Calculated properties

Calculations on the (103) surface of Ge2 La1 Mn2 in I4/mmm, No. 139 with RPBE yield a RPBE adsorption energy of H of 0.03 eV, a RPBE adsorption energy of N of 0.17 eV and a difference in energy of adsorption (H minus N) at the GGA-RPBE level of -0.14 eV. Calculations on the (100) surface of cubic Laves phase PrPt₂ with r2SCAN meta-GGA yield a surface energy per unit area of 1.42 J/m^2. With r2SCAN meta-GGA, we obtain for the (210) surface of Mn2Ni in Pnma a r²SCAN adsorption energy of F of -1.58 eV. Calculations on Br2 Se2 V1 in P-1, No. 2 with r²SCAN+rVV10 yield a largest atomic magnetic moment of 1.30 Bohr magnetons, a spontaneous magnetization of 0.00 T and a min(E_non-FM) − E_FM of -22.5 meV per magnetic atom. With r²SCAN, against HSE06's band edges, we obtain for copper substituting for bismuth in Bi24 O41 V2 in P222, No. 16 an acceptor level above the VBM of 0.67 eV and a deepest defect energy level (above the VBM or below the CBM, whichever is closer) of 1.23 eV. With HSE06 hybrid DFT, we obtain for ScAsTe in Pnma a theoretical E_g of 0.50 eV. With G₀W₀@r²SCAN, we obtain for As1 Ge3 Li1 Te5 in R3m, No. 160 (atoms: as cut) a one-shot GW band gap of 0.85 eV. With r2SCAN meta-GGA, we obtain for Al2 Co1 Ni1 in P4/mmm, No. 123 a largest atomic magnetic moment of 0.77 Bohr magnetons, a spontaneous magnetization of 0.18 T, an absolute spin polarisation at the Fermi level of 23 % and a min(E_non-FM) − E_FM of 13 meV per magnetic atom.